Calculations on heavily Be-doped InAlP2 (P-4m2) with 6.25% substitution on the In sublattice (6.8×10²⁰ cm⁻³) (ordered alloy, neutral dopants in a periodic supercell, undoped r2SCAN lattice parameters, without SOC) with LAK on r²SCAN geometries (remark: the same calculation in HSE06 missed its lab check) yield a rigid-band optical mass of the undoped host at the same hole density of 0.700 mₑ and an unscreened plasmon energy of the undoped host at matched hole density in the rigid-band approximation (RBA) of 1.16 eV. Calculations on Ge-doped BP (F-43m, 6.25% of P sites substituted, 2.7×10²¹ cm⁻³) (periodic neutral impurities, r2SCAN lattice of the undoped host, spin-orbit coupling neglected) with LAK on r²SCAN geometries (remark: the same calculation in HSE06 missed its lab check) yield a rigid-band optical mass of the undoped host at the same hole density of 0.449 mₑ and an unscreened plasmon energy of the undoped host at matched hole density in the rigid-band approximation (RBA) of 2.87 eV. With TASK on r²SCAN geometries, we obtain for oxygen-doped cubic BN (space group F-43m), 1.56% N-site substitution, 1.3×10²¹ cm⁻³ (periodic neutral impurities, r2SCAN lattice of the undoped host, spin-orbit coupling neglected) (remark: the same calculation in HSE06 missed its lab check) an optical effective mass of the undoped host in the rigid-band approximation at the same electron concentration of 0.397 mₑ and a ħω_p (unscreened, undoped host in the RBA, equal electron density) of 2.15 eV. With TASK on r²SCAN geometries, we obtain for heavily Si-doped GaAlAs2 (P-4m2) with 6.25% substitution on the Ga sublattice (6.8×10²⁰ cm⁻³) (ordered alloy, neutral dopants in a periodic supercell, undoped r2SCAN lattice parameters, without SOC) (remark: the same calculation in HSE06 missed its lab check) an optical effective mass of the undoped host in the rigid-band approximation at the same electron concentration of 0.337 mₑ and a ħω_p (unscreened, undoped host in the RBA, equal electron density) of 1.67 eV. Calculations on InAlP2 in space group P-4m2 doped to 6.8×10²⁰ cm⁻³ with Se on the P sublattice (3.12% of sites) (ordered alloy, neutral dopants in a periodic supercell, undoped r2SCAN lattice parameters, without SOC) with HSE06 on r²SCAN geometries (remark: this method missed its lab check; the sampled k-points may miss some valleys) yield an optical effective mass m*_opt of the dopant-free host with as many extra electrons and a uniform neutralizing background of 0.415 mₑ and a bare plasma energy of the jellium-doped host at the same electron density of 1.50 eV. Calculations on As-doped 2H-MoTe2 (P63/mmc) with 1.56% of Te sites substituted (4.1×10²⁰ cm⁻³) (bulk layered compound, periodic impurities in the neutral charge state, lattice vectors from r2SCAN+rVV10 before doping, SOC off) with r²SCAN on r²SCAN+rVV10 geometries (remark: the same calculation in HSE06 missed its lab check; the sampled k-points may miss some valleys) yield a m*_h,opt of the undoped host at matched carrier density with jellium compensation of 1.33 mₑ and an unscreened free-carrier plasma energy of the dopant-free host under p-type jellium doping to the same carrier concentration of 0.647 eV. Calculations on F-43m BAs containing 5.7×10²⁰ cm⁻³ of Ge_B defects (1.56% of B sites) (periodic neutral impurities, r2SCAN lattice of the undoped host, spin-orbit coupling neglected) with LAK on r²SCAN geometries (remark: the same calculation in HSE06 missed its lab check) yield an optical effective mass of the undoped host in the rigid-band approximation at the same electron concentration of 0.335 mₑ and a ħω_p (unscreened, undoped host in the RBA, equal electron density) of 1.53 eV. Calculations on F-43m BAs containing 5.7×10²⁰ cm⁻³ of C_As defects (1.56% of As sites) (periodic neutral impurities, r2SCAN lattice of the undoped host, spin-orbit coupling neglected) with LAK on r²SCAN geometries (remark: the same calculation in HSE06 missed its lab check) yield a rigid-band optical mass of the undoped host at the same hole density of 0.338 mₑ and an unscreened plasmon energy of the undoped host at matched hole density in the rigid-band approximation (RBA) of 1.53 eV. Calculations on 2H-MoTe2 (P63/mmc) with I on 1% of the Te sites (2.6×10²⁰ cm⁻³) (bulk layered crystal, periodic array of neutral dopants, at the undoped r2SCAN+rVV10 lattice, no spin-orbit coupling) with r²SCAN on r²SCAN+rVV10 geometries (remark: the same calculation in HSE06 missed its lab check; the sampled k-points may miss some valleys) yield an optical effective mass m*_opt of the dopant-free host with as many extra electrons and a uniform neutralizing background of 0.569 mₑ and a bare plasma energy of the jellium-doped host at the same electron density of 0.793 eV. Calculations on 1.4×10²¹ cm⁻³ Si-doped InAlP2 (P-4m2 host, In-site dopant fraction 12.5%) (ordered alloy, neutral dopants in a periodic supercell, undoped r2SCAN lattice parameters, without SOC) with HSE06 on r²SCAN geometries (remark: this method missed its lab check) yield an optical effective mass of the undoped host in the rigid-band approximation at the same electron concentration of 0.438 mₑ and a ħω_p (unscreened, undoped host in the RBA, equal electron density) of 2.07 eV. Calculations on AlAs (F-43m) with Se on 1.56% of the As sites (3.4×10²⁰ cm⁻³) (periodic array of neutral dopants, at the undoped r2SCAN lattice, no spin-orbit coupling) with HSE06 on r²SCAN geometries (remark: this method missed its lab check) yield an optical effective mass of the undoped host in the rigid-band approximation at the same electron concentration of 0.366 mₑ and a ħω_p (unscreened, undoped host in the RBA, equal electron density) of 1.13 eV. Calculations on Be-doped BAs (F-43m, 6.25% of B sites substituted, 2.3×10²¹ cm⁻³) (periodic neutral impurities, r2SCAN lattice of the undoped host, spin-orbit coupling neglected) with r2SCAN meta-GGA (remark: the same calculation in HSE06 missed its lab check) yield a rigid-band optical mass of the undoped host at the same hole density of 0.379 mₑ and an unscreened plasmon energy of the undoped host at matched hole density in the rigid-band approximation (RBA) of 2.88 eV.